DFT results

crystal & symmetry & system & method & remark & formation energy [eV] \\
\hline
Sr$_{2}$FeNiO$_{6}$ & No. 225 & neutral vacant Ni site, 40-atom cell, from the pure elements & PBEsol & - & 4.46 \\
Mg2ScSbO6 & R3 & neutral O vacancy (site 2 of 2), 40-atom cell, from the pure elements & SevenNet-0 (machine-learned potential) & - & 5.03 \\
W$_{2}$VSnS$_{8}$ & No. 44 & neutral vacant S site (site 4 of 4), 24-atom cell, from the pure elements & r²SCAN+rVV10 & - & -0.34 \\
SrCuGe & No. 129 & neutral Ge interstitial, 24-atom cell, from the pure elements & r2SCAN & - & 1.32 \\
WMo2SnS8 & P-6m2 & neutral S vacancy (site 3 of 4), 48-atom cell, from the pure elements & HSE06+D3(BJ) & doubtful: it includes the strain energy of another functional's geometry & 4.19 \\
ScAgSn$_{2}$Se$_{4}$ & No. 10 & neutral antisite Sc on the Sn sublattice (site 2 of 2), 32-atom cell, from the pure elements & r2SCAN & - & -3.03 \\
Na2MnSnSe4 & P-4 & neutral Cu interstitial, 32-atom cell, from the pure elements & r²SCAN+rVV10 & doubtful: it includes the strain energy of another functional's geometry & 1.16 \\
Sc$_{3}$Rh$_{7}$P$_{4}$ & No. 12 & neutral vacant P site (5-fold site), 28-atom cell, from the pure elements & HSE06 & doubtful: it includes the strain energy of another functional's geometry & 3.54 \\
MgZr2Pt2 & P4/mbm & neutral H interstitial, 30-atom cell, from the pure elements & vdW-DF2 & doubtful: it includes the strain energy of another functional's geometry & -0.27 \\
VSnPtS$_{6}$ & No. 8 & neutral vacant S site (next to 2 Sn and 1 V), 27-atom cell, from the pure elements & rVV10 & - & 1.04 \\
Mn$_{2}$Cr$_{3}$AlSe$_{8}$ & No. 166 & neutral antisite Al on the Cr sublattice, 28-atom cell, from the pure elements & r2SCAN & - & -0.28 \\
SrFeO2Cl & C2/m & neutral Fe vacancy, 30-atom cell, from the pure elements & r2SCAN & not the ground state; doubtful & 4.19 \\
Ca$_{3}$Pd$_{2}$ & No. 148 & neutral vacant Ca site (4-fold site), 30-atom cell, Ca-rich & r2SCAN & - & 2.25 \\
Pd6Sn2Te & P-62m & neutral Pd-on-Sn antisite, 27-atom cell, from the pure elements & HSE06 & doubtful: it includes the strain energy of another functional's geometry & 1.23 \\
PtPdS$_{4}$ & No. 14 & neutral antisite Pt on the Pd sublattice, 24-atom cell, from the pure elements & rVV10 & - & -0.07 \\
HfPd$_{2}$In & No. 123 & neutral antisite Hf on the In sublattice, 32-atom cell, from the pure elements & HSE06 & doubtful: it includes the strain energy of another functional's geometry & 0.27 \\
Ba$_{2}$Ta$_{2}$O$_{7}$ & No. 63 & neutral vacant Ba site (12-fold site), 44-atom cell, from the pure elements & PBEsol & doubtful & 9.29 \\
BaMg$_{4}$Ge$_{3}$ & No. 123 & neutral vacant Mg site, 32-atom cell, from the pure elements & PBEsol & - & 1.28 \\
Y$_{6}$GaAs$_{2}$Se$_{3}$ & No. 12 & neutral Ga interstitial, 36-atom cell, from the pure elements & r2SCAN & - & 1.92 \\
In$_{4}$Al$_{4}$P$_{7}$As & No. 6 & neutral vacant In site (site 3 of 4), 32-atom cell, from the pure elements & LDA & doubtful: it includes the strain energy of another functional's geometry & 3.80 \\
Mg$_{4}$LaZn$_{8}$ & No. 12 & neutral antisite Zn on the Mg sublattice (site 1 of 2), 26-atom cell, from the pure elements & PBEsol & - & 0.06 \\
PbBi3Fe3TiO12 & P1 & neutral Bi vacancy (site 2 of 3), 40-atom cell, from the pure elements & r²SCAN+rVV10 & not the ground state & 4.57 \\
HfPdSi & No. 62 & neutral antisite Pd on the Hf sublattice, 24-atom cell, from the pure elements & PET-OMat-S (machine-learned potential) & - & 1.47 \\
Mg$_{3}$MoO$_{6}$ & No. 148 & neutral interstitial H atom, 40-atom cell, from the pure elements & HSE06 & - & 0.00 \\
Be$_{2}$Ru & No. 194 & neutral vacant Be site (site 1 of 2), 36-atom cell, Be-rich & PET-OMat-S (machine-learned potential) & - & 1.83 \\
BaMgAgGa & No. 160 & neutral antisite Mg on the Ba sublattice, 32-atom cell, from the pure elements & PET-OMat-S (machine-learned potential) & - & 1.20 \\
ZrRhAs & No. 157 & neutral antisite Rh on the Zr sublattice, 27-atom cell, from the pure elements & r2SCAN & - & 2.61 \\
PdSe (palladium(II) selenide) & No. 160 & neutral vacant Se site, 30-atom cell, Se-rich & r2SCAN & - & 1.54 \\
Ca$_{2}$Pt$_{3}$AuGe$_{4}$ & No. 115 & neutral vacant Ge site (site 2 of 3), 30-atom cell, from the pure elements & r²SCAN+SOC & doubtful: it includes the strain energy of another functional's geometry & 1.17 \\
Sn$_{5}$Ge$_{2}$Si$_{5}$ & No. 156 & neutral vacant Si site (site 3 of 5), 36-atom cell, from the pure elements & HSE06 & doubtful: it includes the strain energy of another functional's geometry & 2.25 \\
NbMoSe4 & - & neutral Nb vacancy in a sheet, 36-atom cell, from the pure elements & HSE06 & doubtful: it includes the strain energy of another functional's geometry & 5.41 \\
Sc$_{2}$Te$_{3}$ (scandium(III) telluride) & No. 2 & neutral vacant Te site (5-fold site), 30-atom cell, Te-rich & r²SCAN+D3(BJ) & doubtful: it includes the strain energy of another functional's geometry & 4.04 \\